Calculated properties

CeAu4Bi (P6_3mc); r2SCAN meta-GGA (remark: the magnetic order is undecided); magnetic moment 0.00 μ_B/atom